Calculated properties

[optB88-vdW//r2SCAN+rVV10] bare W(110), reaction Ta(NMe2)5 → Ta(NMe2)4* + NMe2* (Ta(NMe2)5 = pentakis(dimethylamido)tantalum) at a full inhibitor layer of aniline (bound by aniline → C6H6N* + ½ H2; 2.0 per nm²), less one molecule per cell,, 1.48 nm² cell (remark: not checked against measurements; a lower path may exist): apparent activation energy relative to the separated reactants = -0.36 eV, activation barrier from the adsorbed state = 0.96 eV, ΔETS, inhibited minus uninhibited surface, each at its best site = 1.58 eV
[PBE0-D3(BJ) on r2SCAN+rVV10 geometries] PSG with a cation fraction P/(P + Si) of 1/9 (model Si32P4O74), reaction Si-O + NH3 → Si-NH2 + H-O of one molecule with one Si-O bond, single site chosen for low TS energy, bond length: 1.65 Å, attacked Si coordination: 4 O, leaving O coordination: 1 P + 1 Si, bond angle at that O: 153° (remark: barely checked against measurements; the glass is a bond-switching model; probably about 0.2 eV too low, to judge by coupled cluster on molecules; the highest of 2 saddles): energy of the transition state with respect to the separated reactants (free molecule and glass) = 0.43 eV, activation barrier ΔE‡ referenced to the molecule's most stable precursor state at the bond = 1.02 eV
[ωB97M-V//r2SCAN+rVV10] amorphous HfO2 surface with an OH density of 6.7 nm⁻², reaction O-H* + HfCp(NMe2)3 → O-Hf(C5H5)(NMe2)2* + HNMe2 (HfCp(NMe2)3 = (cyclopentadienyl)tris(dimethylamido)hafnium) at a full inhibitor layer of butyltrihydroxysilane (bound by Si(nBu)(OH)3 + OH* → SiC4H11O3* + H2O; 4.2 per nm²), less one molecule per cell,, lateral cell area: 1.19 nm² (remark: not checked against measurements; a lower path may exist; from a constrained structure, not a true saddle; one patch of a glass that a learned potential made; the reference layer relaxed to a lower form): apparent activation energy relative to the separated reactants = 3.24 eV, activation barrier from the adsorbed state = 4.32 eV, ΔETS, inhibited minus uninhibited surface, each at its best site = 5.04 eV
[HSE06-D3(BJ)//r2SCAN+rVV10] methylated amorphous SiO2 (a model of SiOCH), with 2.8 Si-CH3 and 1.4 OH per nm², reaction O-H* + RuCpEt(CO)2 → O-Ru(C5H5)(CO)2* + C2H6 (RuCpEt(CO)2 = dicarbonyl(cyclopentadienyl)(ethyl)ruthenium) at a full inhibitor layer of acetic acid (bound by AcOH + OH* → C2H3O2* + H2O; 0.7 per nm²), 1.45 nm² cell (remark: not checked against measurements; one patch of a glass that a learned potential made; the slab may have a lower form): apparent activation energy relative to the separated reactants = 1.72 eV, activation barrier from the adsorbed state = 2.39 eV, ΔETS, inhibited minus uninhibited surface, each at its best site = 0.93 eV, ΔE_rxn (separated reactants → adsorbed products) = -0.19 eV, E(separated products) − E(separated reactants) = 0.10 eV
[r2SCAN on r2SCAN+rVV10 geometries] amorphous Si44O66 (SiOₓ, x = 1.5), reaction Si-Si + H2O → Si-OH + H-Si of one molecule with one Si-Si bond, one typical site, d(Si–Si) = 2.33 Å, attacked Si bound to 3 O + 1 Si, leaving Si to 1 O + 3 Si, ∠(attacked–leaving–neighbor) = 104°, 108°, 114° (remark: barely checked against measurements; the glass is a bond-switching model; other bonds change too; probably about 0.2 eV too low, to judge by coupled cluster on molecules; the highest of 2 saddles): energy of the transition state with respect to the separated reactants (free molecule and glass) = 2.16 eV, activation barrier ΔE‡ referenced to the molecule's most stable precursor state at the bond = 2.41 eV
[r2SCAN on r2SCAN+rVV10 geometries] hydrogenated amorphous silicon carbonitride (a-SiCN:H, 39 at.% H, Si36N22C28H54 cell), reaction Si-C + H2O → Si-OH + H-C of one molecule with one Si-C bond, scissile bond of 1.92 Å chosen to give a low-energy transition structure, attacked Si center bearing 2 N and 2 C, departing C bearing 1 H and 3 Si, angled 93°, 102° and 146° from that bond (remark: barely checked against measurements; the glass is a bond-switching model; probably about 0.2 eV too low, to judge by coupled cluster on molecules): energy of the transition state with respect to the separated reactants (free molecule and glass) = 0.69 eV, activation barrier ΔE‡ referenced to the molecule's most stable precursor state at the bond = 0.96 eV
[rev-vdW-DF2//r2SCAN+rVV10] TiN(100) (clean surface), reaction [C5H4N]* + Mo(PhEt)2 → [C5H4N]Mo(PhEt)* + PhEt (Mo(PhEt)2 = bis(ethylbenzene)molybdenum) at a full inhibitor layer of pyridine (bound by pyridine → C5H4N* + ½ H2; 4.5 per nm²), lateral cell area: 1.78 nm² (remark: not checked against measurements; a structure isn't fully relaxed; from a constrained structure, not a true saddle): apparent activation energy relative to the separated reactants = 5.58 eV
[PBE0-D3(BJ) on r2SCAN+rVV10 geometries] organosilicate glass (SiCOH) with CH3/Si = 1 (Si22C22O33H66 model), reaction Si-O + HF → Si-F + H-O of one molecule with one Si-O bond, one bond chosen as representative, 1.63 Å long, coordination 3 O + 1 C at the attacked Si and 2 Si at the leaving O, angle at that O 133° (remark: barely checked against measurements; the glass is a bond-switching model; probably about 0.2 eV too low, to judge by coupled cluster on molecules): energy of the transition state with respect to the separated reactants (free molecule and glass) = 1.03 eV, activation barrier ΔE‡ referenced to the molecule's most stable precursor state at the bond = 1.20 eV
[rev-vdW-DF2//r2SCAN+rVV10] bare Ru(0001) slab, reaction Hf(NEtMe)4 → C12H31HfN4* + H* (by C-H scission; Hf(NEtMe)4 = tetrakis(ethylmethylamido)hafnium) at a full inhibitor layer of acetylacetone (enol) (bound by Hacac → C5H7O2* + ½ H2; 2.5 per nm²), less one molecule per cell,, lateral cell area: 1.57 nm² (remark: not checked against measurements): apparent activation energy relative to the separated reactants = -0.33 eV, activation barrier from the adsorbed state = 0.78 eV, ΔETS, inhibited minus uninhibited surface, each at its best site = 2.37 eV
[PBE0-D3(BJ) on r2SCAN+rVV10 geometries] amorphous organosilica (SiCOH) with a quarter of its siloxane linkages replaced by Si-CH2-Si (represented by Si32C16O48H32), reaction Si-O + NH3 → Si-NH2 + H-O of one molecule with one Si-O bond, attack on the Si of an SiO4 unit at one 1.62 Å bond chosen for a low saddle point, leaving O shared by 2 Si with a bridging angle of 162° (remark: barely checked against measurements; the glass is a bond-switching model; probably about 0.2 eV too low, to judge by coupled cluster on molecules): energy of the transition state with respect to the separated reactants (free molecule and glass) = 1.15 eV, activation barrier ΔE‡ referenced to the molecule's most stable precursor state at the bond = 1.41 eV
[r2SCAN+rVV10] bare Cu(111) slab, reaction MoO2Cl2 → MoO2Cl* + Cl* at a full inhibitor layer of acetic acid (bound by AcOH → C2H3O2* + ½ H2; 6.7 per nm²), lateral cell area: 1.48 nm² (remark: not checked against measurements; from a constrained structure, not a true saddle; the inhibitors move aside, over an unknown barrier; the top may be a constrained point on the way into the layer): apparent activation energy relative to the separated reactants = -0.05 eV, ΔETS, inhibited minus uninhibited surface, each at its best site = 1.31 eV
[r2SCAN+rVV10] a-Si3N4 slab terminated by NH2 (4.3 nm⁻²) and NH (4.3 nm⁻²), reaction Ru(tmm)(CO)3 → Ru(tmm)(CO)2* + CO (Ru(tmm)(CO)3 = tricarbonyl(trimethylenemethane)ruthenium) at a full inhibitor layer of methanesulfonic acid (bound by MeSO3H + NH2* → CH3SO3* + NH3; 3.4 per nm²), less one molecule per cell,, lateral cell area: 1.16 nm² (remark: not checked against measurements; an unconfirmed saddle; its edge-sharing tetrahedra may be unusually reactive; one patch of a glass that a learned potential made; the slab has a lower form): apparent activation energy relative to the separated reactants = 1.30 eV, activation barrier from the adsorbed state = 1.97 eV, ΔETS, inhibited minus uninhibited surface, each at its best site = 0.38 eV
[r2SCAN+rVV10] amorphous Ta2O5 surface with an OH density of 4.7 nm⁻², reaction O-[C3H9Si]* + HfCl4 → O-HfCl3* + [C3H9Si]Cl at a full inhibitor layer of (dimethylamino)trimethylsilane (bound by SiMe3(NMe2) + H* → SiC3H9* + C2H7N; 3.9 per nm²), less one molecule per cell,, lateral cell area: 1.27 nm² (remark: not checked against measurements; one patch of a glass that a learned potential made; the slab has a lower form): apparent activation energy relative to the separated reactants = 1.15 eV, activation barrier from the adsorbed state = 2.02 eV, ΔE_rxn (separated reactants → adsorbed products) = 0.27 eV, E(separated products) − E(separated reactants) = -0.08 eV
[rev-vdW-DF2 on r2SCAN+rVV10 geometries] amorphous Si:H at 10 at.% H concentration (cell composition H12Si108), reaction Si-H + H2 → Si-H + H2 of one molecule with one Si-H bond, at one 1.5 Å bond picked for a low transition state, with the attacked Si bonded to 1 H and 3 Si, and the leaving H to 1 Si (remark: barely checked against measurements; a learned potential made the glass; other bonds change too; some cells of the glass have a lower form; probably about 0.2 eV too low, to judge by coupled cluster on molecules; the highest of 2 saddles; a higher saddle may lie on the way): energy of the transition state with respect to the separated reactants (free molecule and glass) = 1.92 eV
[rev-vdW-DF2//r2SCAN+rVV10] hydroxylated w-ZnO(0001) with 5.6 bridging OH nm⁻², reaction O-H* + HfCl4 → O-HfCl3* + HCl, lateral cell area: 1.08 nm² (remark: r2SCAN+rVV10 missed its lab check on barriers; other bonds change too; the polar slab has an unscreened field): apparent activation energy relative to the separated reactants = -2.40 eV, maximum barrier from a local minimum on the reaction path = 1.36 eV
[r2SCAN+rVV10] amorphous Al2O3 surface with an OH density of 7.2 nm⁻², reaction BCl3 → BCl2* + Cl*, lateral cell area: 1.11 nm² (remark: this method missed its lab check on barriers; one patch of a glass that a learned potential made; other bonds change too; the slab has a lower form): apparent activation energy relative to the separated reactants = -1.47 eV
[PBE0-D3(BJ) on r2SCAN+rVV10 geometries] TiO2 glass, reaction Ti-O + HF → Ti-F + H-O of one molecule with one Ti-O bond, one scissile bond of 1.88 Å selected for a low-lying transition state, with 6 O around the target Ti and 3 Ti around the leaving O, whose other bonds are at 94° and 131° to it (remark: barely checked against measurements; a learned potential made the glass; probably about 0.2 eV too low, to judge by coupled cluster on molecules; the search is unsure in glasses with a metal; the attacked bond doesn't fully break; a higher saddle may lie on the way): energy of the transition state with respect to the separated reactants (free molecule and glass) = 0.03 eV, activation barrier ΔE‡ referenced to the molecule's most stable precursor state at the bond = 0.29 eV
[rev-vdW-DF2 on r2SCAN+rVV10 geometries] CaMgSi2O6 glass, reaction Ca-O + H2O → Ca-OH + H-O of one molecule with one Ca-O bond, at one 2.36 Å bond picked as typical, with the attacked Ca bonded to 6 O, and the leaving O to 1 Si, 1 Mg and 1 Ca at angles of 104° and 129° to the bond (remark: barely checked against measurements; a learned potential made the glass; other bonds change too; probably about 0.2 eV too low, to judge by coupled cluster on molecules; the search is unsure in glasses with a metal; the attacked bond doesn't fully break): energy of the transition state with respect to the separated reactants (free molecule and glass) = 1.06 eV, activation barrier ΔE‡ referenced to the molecule's most stable precursor state at the bond = 1.91 eV
[r2SCAN on r2SCAN+rVV10 geometries] organosilicate glass (SiCOH) with two methyl groups to three Si (modelled as Si27C18O45H54), reaction Si-CH3 + H2O → Si-OH + CH4 of one molecule with one Si-CH3 bond, mean over 3 typical bonds (remark: barely checked against measurements; the glass is a bond-switching model; probably about 0.2 eV too low, to judge by coupled cluster on molecules): energy of the transition state with respect to the separated reactants (free molecule and glass) = 1.91 eV, activation barrier ΔE‡ referenced to the molecule's most stable precursor state at the bond = 2.18 eV
[r2SCAN+rVV10] Si(100)-(2×1), with one H on each dimer atom, reaction Si-H* + MoOCl4 → Si-MoOCl3* + HCl (ligand exchange on a hydrogen-ended surface), 1.18 nm² cell (remark: not checked against measurements; a higher saddle may lie on the way; the path was followed in a higher electronic state): TS energy vs. separated reactants = 0.34 eV, activation energy of the reverse reaction starting from the adsorbed products = 0.43 eV
[r2SCAN+rVV10] BPSG oxide with atomic ratios B/Si = 3/14 and P/Si = 2/14 (simulation cell Si28B6P4O75), reaction Si-O + H2O → Si-OH + H-O of one molecule with one Si-O bond, site selected as typical, Si–O distance 1.64 Å, first shell of 4 O for the attacked Si and 2 Si for the leaving O, Si–O–Si = 128° (remark: barely checked against measurements; the glass is a bond-switching model; probably about 0.2 eV too low, to judge by coupled cluster on molecules; a higher saddle may lie on the way): energy of the transition state with respect to the separated reactants (free molecule and glass) = 1.15 eV, activation barrier ΔE‡ referenced to the molecule's most stable precursor state at the bond = 1.67 eV
[rev-vdW-DF2//r2SCAN+rVV10] amorphous MoO3 with 4.1 OH per nm² (a model of molybdenum's native oxide), reaction O-[C3H9Si]* + Hf(NMe2)4 → O-Hf(NMe2)3* + [C3H9Si]NMe2 (Hf(NMe2)4 = tetrakis(dimethylamido)hafnium) at a full inhibitor layer of (dimethylamino)trimethylsilane (bound by SiMe3(NMe2) + H* → SiC3H9* + C2H7N; 2.7 per nm²), less one molecule per cell,, 1.46 nm² cell (remark: not checked against measurements; from a constrained structure, not a true saddle; its electronic state is in doubt; may be too low, as electrons probably enter the slab's coarsely sampled conduction band; one patch of a glass that a learned potential made): apparent activation energy relative to the separated reactants = 1.66 eV, activation barrier from the adsorbed state = 2.82 eV
[r2SCAN+rVV10] hydrogenated amorphous silicon carbide (a-SiC:H, 42 at.% H, Si40C44H60 cell), reaction Si-CH3 + H2 → Si-H + CH4 of one molecule with one Si-CH3 bond, one representative site: d(Si–C) = 1.88 Å, attacked Si neighbors 4 C, leaving C neighbors 3 H + 1 Si, ∠Si–C–X = 109°, 112°, 113° from this bond (remark: barely checked against measurements; the glass is a bond-switching model; other bonds change too; probably about 0.2 eV too low, to judge by coupled cluster on molecules): energy of the transition state with respect to the separated reactants (free molecule and glass) = 2.91 eV, activation barrier ΔE‡ referenced to the molecule's most stable precursor state at the bond = 2.73 eV
[optB88-vdW//r2SCAN+rVV10] bare NiSi(010), in the setting Pnma, whose b is the shortest axis, reaction HfCl4 → HfCl3* + Cl* at a full inhibitor layer of butanethiol (bound by BuSH → C4H9S* + H*; 4.4 per nm²), less one molecule per cell,, 1.13 nm² cell (remark: not checked against measurements; a higher saddle may lie on the way; other bonds change too; the reference layer relaxed to a lower form; the slab has a lower form): apparent activation energy relative to the separated reactants = -0.38 eV, activation barrier from the adsorbed state = 0.96 eV, ΔETS, inhibited minus uninhibited surface, each at its best site = 0.88 eV
[optB88-vdW//r2SCAN+rVV10] bare Mo(110) slab, reaction [C5H13O2Si]* + Mo(CO)6 → [C5H13O2Si]Mo(CO)5* + CO at a full inhibitor layer of trimethoxy(propyl)silane (bound by Si(nPr)(OMe)3 → SiC5H13O2* + CH2O* + ½ H2; 2.0 per nm²), lateral cell area: 1.54 nm² (remark: not checked against measurements; the top may be a constrained point on the way into the layer): apparent activation energy relative to the separated reactants = 0.32 eV
[PBE0-D3(BJ) on r2SCAN+rVV10 geometries] Zn2SiO4 glass, reaction Si-O + H2O → Si-OH + H-O of one molecule with one Si-O bond, single typical site, bond length 1.65 Å, target Si coordination: 4 O, leaving O coordination: 1 Si and 2 Zn, angles to the bond at O: 117°, 134° (remark: barely checked against measurements; a learned potential made the glass; other bonds change too; probably about 0.2 eV too low, to judge by coupled cluster on molecules; the search is unsure in glasses with a metal; the highest of 2 saddles): energy of the transition state with respect to the separated reactants (free molecule and glass) = 1.73 eV